ZrNi4Ga in F-43m, #216, neutral gallium antisite on the zirconium site, 24-atom simulation cell / hybrid DFT (HSE06) / electronic density of states near the Fermi level (within about 0.4 eV): 0.502 states/eV per atom
In12Se15S in R3m, #160 / r2SCAN+rVV10 / electronic density of states near the Fermi level (within about 0.4 eV): 0.169 states/eV per atom
TiS in P63/mmc, Mg substituting for Ti, 1 in 18 / rev-vdW-DF2 / electronic density of states near the Fermi level (within about 0.4 eV): 0.677 states/eV per atom
D019 MoIr3, molybdenum-site yttrium, substituted fraction x = 1/6 / HSE12s+SOC / electronic density of states near the Fermi level (within about 0.4 eV): 0.423 states/eV per atom
ScTi3 in P63/mmc, Hf substituting for Sc, 1 in 6 / hybrid DFT (HSE06) / electronic density of states near the Fermi level (within about 0.4 eV): 0.666 states/eV per atom
Ca2Cu2PAs in P-6m2, #187, neutral phosphorus vacancy defect, 24-atom simulation cell / r2SCAN+D3(BJ) (remark: doubtful) / electronic density of states near the Fermi level (within about 0.4 eV): 0.242 states/eV per atom
AgAl in Fmm2, #42, silver-site copper (site 2 of 4), substituted fraction x = 1/12 / hybrid DFT (HSE06) / electronic density of states near the Fermi level (within about 0.4 eV): 0.306 states/eV per atom
AlB2-type niobium diboride in P6/mmm, #191, niobium-site nickel, substituted fraction x = 1/8 / hybrid DFT (HSE06) / electronic density of states near the Fermi level (within about 0.4 eV): 0.232 states/eV per atom
NbSn2S6, neutral Sn vacancy in a sheet, 36-atom cell / hybrid DFT (HSE06) / electronic density of states near the Fermi level (within about 0.4 eV): 0.128 states/eV per atom
Sc2GeS in R-3m, #166 / DFT (PBEsol) / electronic density of states near the Fermi level (within about 0.4 eV): 0.348 states/eV per atom
Mg6ZnGa2 in P-62m / vdW-DF-C09 / electronic density of states near the Fermi level (within about 0.4 eV): 0.378 states/eV per atom
C15 TaV2, vanadium-site silver, substituted fraction x = 1/16 / DFT-LDA / electronic density of states near the Fermi level (within about 0.4 eV): 0.918 states/eV per atom
Sn3Ge4Si5 in Pm, #6, germanium-site arsenic (next to 2 Ge and 2 Si), substituted fraction x = 1/8 / DFT (PBEsol) / electronic density of states near the Fermi level (within about 0.4 eV): 0.151 states/eV per atom
α-Ta2C in P-3m1, Cd substituting for Ta, 1 in 18 / DFT (r2SCAN) / electronic density of states near the Fermi level (within about 0.4 eV): 0.267 states/eV per atom
copper(II) aluminate in I41/amd, #141, copper-site cadmium, substituted fraction x = 1/4 / PBEsol+D3(BJ) / electronic density of states near the Fermi level (within about 0.4 eV): 0.383 states/eV per atom / spin polarisation in the vicinity of the Fermi level: -72.55 % / M_tot per cell: 3 μB / maximum local spin moment: 0.670 μB
ZrTiAg in P4/nmm, #129 / DFT (r2SCAN) / electronic density of states near the Fermi level (within about 0.4 eV): 0.837 states/eV per atom / G_VRH: 42.65 GPa / E_VRH: 113.7 GPa / stiffness matrix element C11: 142.8 GPa / stiffness matrix element C12: 107.5 GPa / stiffness matrix element C13: 84.73 GPa
Ag3Sn in Pm-3m, #221, silver-site gold, substituted fraction x = 1/24 / hybrid DFT (HSE06) (remark: doubtful) / electronic density of states near the Fermi level (within about 0.4 eV): 0.250 states/eV per atom
Ti2IrPdCu2Al2 in P-4m2, Li substituting for Pd, 1 in 4 / DFT (PBEsol) / electronic density of states near the Fermi level (within about 0.4 eV): 0.551 states/eV per atom
SrPt6Ga4 in P-6m2, #187, gallium-site lead (9-fold site), substituted fraction x = 1/12 / rVV10 / electronic density of states near the Fermi level (within about 0.4 eV): 0.383 states/eV per atom
ScZr2Fe in P4mm, #99, neutral zirconium antisite on the iron site, 32-atom simulation cell / r2SCAN+rVV10 / electronic density of states near the Fermi level (within about 0.4 eV): 1.062 states/eV per atom / spin polarisation in the vicinity of the Fermi level: -10.24 % / M_tot per cell: 4.386 μB / maximum local spin moment: 1.844 μB
ZrIrCo4 in F-43m, #216, cobalt-site zinc, substituted fraction x = 1/16 / DFT (r2SCAN) / electronic density of states near the Fermi level (within about 0.4 eV): 0.961 states/eV per atom / spin polarisation in the vicinity of the Fermi level: -52.61 % / M_tot per cell: 25.84 μB / maximum local spin moment: 1.785 μB
Co3GaAl3 in R-3m / DFT (PBEsol) / electronic density of states near the Fermi level (within about 0.4 eV): 0.542 states/eV per atom / spin polarisation in the vicinity of the Fermi level: 6.40 % / maximum local spin moment: 0.250 μB
NbWMo6 in P4/mmm, Bi substituting for W, 1 in 4 / hybrid DFT (HSE06) / electronic density of states near the Fermi level (within about 0.4 eV): 0.419 states/eV per atom
Au5Ag in Amm2, neutral B interstitial, 36-atom cell / OFR2 / electronic density of states near the Fermi level (within about 0.4 eV): 0.285 states/eV per atom
MnFe6Ga6 in Immm / DFT (PBEsol) / electronic density of states near the Fermi level (within about 0.4 eV): 0.542 states/eV per atom / spin polarisation in the vicinity of the Fermi level: -34.06 % / maximum local spin moment: 3.571 μB
La2Pt3Ga4Al in P-4m2, #115 / DFT (r2SCAN) / electronic density of states near the Fermi level (within about 0.4 eV): 0.543 states/eV per atom
AuSnBi in F-43m, #216, neutral gold antisite on the tin site, 24-atom simulation cell / DFT (r2SCAN) / electronic density of states near the Fermi level (within about 0.4 eV): 0.451 states/eV per atom
Ba2Pt6GaAs in R-3m, #166 / DFT (r2SCAN) / electronic density of states near the Fermi level (within about 0.4 eV): 0.367 states/eV per atom
Ti10Si7 in P-31m, #162, silicon-site gallium (12-fold site), substituted fraction x = 1/14 / DFT (r2SCAN) / electronic density of states near the Fermi level (within about 0.4 eV): 0.710 states/eV per atom
Pt5Zn2Al in Pbam / rev-vdW-DF2 / electronic density of states near the Fermi level (within about 0.4 eV): 0.389 states/eV per atom
Hf4NbC4 in I4/m, neutral C vacancy, 36-atom cell / DFT (PBEsol) / electronic density of states near the Fermi level (within about 0.4 eV): 0.400 states/eV per atom
In4N2PAs in P3m1, #156, neutral nitrogen antisite on the phosphorus site, 32-atom simulation cell / DFT-LDA / electronic density of states near the Fermi level (within about 0.4 eV): 0.120 states/eV per atom